| Compound | Space group | Method | Remark | net magnetization [Bohr magnetons per atom] |
|---|---|---|---|---|
| NSiV3 | Cmcm | r2SCAN meta-GGA | - | 0.00 |
| Bi2O2S | Pnnm | r2SCAN+D4 | - | 0.00 |
| CsNa4LaO4 | P-3m1 | r2SCAN meta-GGA | - | 0.00 |
| BiLi3 | Fm-3m | HSE06+D3 | - | 0.00 |
| Ag3As2K3 | R-3m | r2SCAN+rVV10 | - | 0.00 |
| Gd2Ni | P6_3/mmc | r2SCAN meta-GGA | the magnetic order is undecided | 5.09 |
| GdMo2SbO9 | C2/c | r2SCAN meta-GGA | the magnetic order is undecided | 0.54 |
| Cl4MgNa2 | Pbam | r2SCAN+rVV10 | - | 0.00 |
| Mn3Os2Re | P4/mmm | r2SCAN meta-GGA | - | 1.36 |
| rock-salt CeS | - | r2SCAN meta-GGA | - | 0.00 |
| NaGaAlF7 | Imma | r2SCAN meta-GGA | - | 0.00 |
| CsNbSe4Ta | Pmm2 | r2SCAN meta-GGA | - | 0.00 |